DFT results

## cubic TaC (Fm-3m, #225), self-supporting film (orientation (111), thickness 1.16 nm), 9 atomic layers, symmetric Ta termination
r²SCAN results
relaxed interlayer spacing d_1,2 (layers numbered from the top): 1.105 Å
relaxed interlayer spacing d_2,3 (layers numbered from the top): 1.325 Å
relaxed interlayer spacing d_3,4 (layers numbered from the top): 1.318 Å

## zinc-blende CdTe, Ga_{Cd} defect
DD-RSH-CAM results
remark: a lower state may be missing; a charge may not be stable; a further charge may be stable; this method missed its lab check
max. stable charge state q: 1 e
lowest stable defect charge state: -1 e

## diamond cubic Si (Fd-3m), As on Si's site next to As on Si's site, net spin 0 μB at charge +2 and 1 μB at charge +1
DD-r2SCAN results
remark: the pair isn't bound at some charges; such values missed their lab check
vertical luminescence energy for conduction-band electron capture, initial defect charge +2: 0.50 eV
E_opt (vertical), electron photoionization to the conduction band from charge +1: 0.92 eV
vertical emission energy for radiative hole capture at charge state +1: 0.23 eV
Franck-Condon photoionization energy for hole release from charge +2: 0.64 eV

## amorphous InGaZnO4 with a surface OH density of 6.9 nm⁻², band of the O-H stretch of OH bonded to In and Zr (mixed with the O-H stretch of OH bonded to Ga; one mode per cell) at the reacting site after the step O-ZrCl3* + H2O → O-ZrCl2(OH)* + HCl (earlier: ZrCl4 binds at O-H and loses Cl as HCl), 1.2 nm² surface cell
r2SCAN+rVV10 results
remark: such values missed their lab check in r2SCAN+rVV10; one small patch, and a learned potential made the glass; other bonds also changed, which the equation doesn't show; the product may have lower forms
harmonic frequency ω: 3812 cm⁻¹
anharmonic frequency (Morse estimate): 3625 cm⁻¹
harmonic frequency ω of the deuterated analog (D for H): 2776 cm⁻¹